Calculated properties

Calculations on Ca at infinite dilution in Ti5Si3 (P6_3/mcm, no. 193) with r²SCAN (remark: it replaces Ti) yield a heat of solution at saturation of 1.69 eV and a change of volume of 11.3 Å³ per solute atom. With r²SCAN, we obtain for As at infinite dilution in YPd2Ge2 (I4/mmm, no. 139) (remark: it replaces Ge) a heat of solution at saturation of 0.83 eV and a change of volume of 0.4 Å³ per solute atom. With r²SCAN, we obtain for a dilute Zr solute on Nb's site in WC-type NbN (P-6m2) a heat of solution at saturation of 0.99 eV and a change of volume of 2.5 Å³ per solute atom. Calculations on Al at infinite dilution in Pd7Se2 (P2_1/c, no. 14) with r²SCAN (remark: it replaces Se) yield a heat of solution at saturation of 0.39 eV and a change of volume of -3.7 Å³ per solute atom. Calculations on Al at infinite dilution in Mg5Pd2 (P6_3/mmc, no. 194) with r²SCAN (remark: it replaces Mg) yield a heat of solution at saturation of -0.02 eV and a change of volume of -6.2 Å³ per solute atom. Calculations on a dilute Si solute in GaTi3N2 (P63/mmc) with r²SCAN (remark: it replaces Ga) yield a heat of solution at saturation of 0.25 eV and a change of volume of -3.2 Å³ per solute atom. Calculations on Si at infinite dilution in Co2MnAl (Fm-3m, no. 225) with r²SCAN (remark: it replaces Al) yield a heat of solution at saturation of -0.15 eV and a change of volume of -2.3 Å³ per solute atom. With r²SCAN, we obtain for Ru at infinite dilution in L12 Mn3Ge (Pm-3m, no. 221) (remark: it replaces Mn) a heat of solution at saturation of 0.06 eV, a change of volume of 1.9 Å³ per solute atom and a solute moment of 0.4 μB. With r²SCAN, we obtain for Si at infinite dilution in Cu6Sn5 (C2/c, no. 15) (remark: it replaces Sn) a heat of solution at saturation of 0.88 eV and a change of volume of -8.6 Å³ per solute atom. With r²SCAN, we obtain for a dilute Mg solute in BaNi2Si (Pmmn) (remark: it replaces Si) a heat of solution at saturation of 1.01 eV and a change of volume of 9.3 Å³ per solute atom. Calculations on Fe at infinite dilution in β-HgS (F-43m, no. 216) with r2SCAN+rVV10 (remark: it replaces Hg) yield a heat of solution at saturation of 0.53 eV, a change of volume of -13.6 Å³ per solute atom and a solute moment of 3.4 μB. Calculations on Al at infinite dilution in YCu6O8 (Fm-3m, no. 225) with r²SCAN (remark: it replaces Y) yield a heat of solution at saturation of 1.64 eV and a change of volume of -16.8 Å³ per solute atom. With r²SCAN, we obtain for P at infinite dilution in FeIr3 (Pm-3m, no. 221) (remark: it replaces Ir) a heat of solution at saturation of 1.58 eV and a change of volume of -0.8 Å³ per solute atom. Calculations on Al at infinite dilution in L21 MgNi2Sn with r²SCAN (remark: it replaces Sn) yield a heat of solution at saturation of 0.51 eV and a change of volume of -6.5 Å³ per solute atom. Calculations on Rh at infinite dilution in ScZrN2 (P4/mmm, no. 123) with r²SCAN (remark: it replaces Sc) yield a heat of solution at saturation of 2.15 eV, a change of volume of 0.3 Å³ per solute atom and a solute moment of 1.4 μB. Calculations on a dilute Ba solute in In4As3Se (I-42m) with r2SCAN+rVV10 (remark: it replaces In) yield a heat of solution at saturation of 1.62 eV and a change of volume of 11.5 Å³ per solute atom.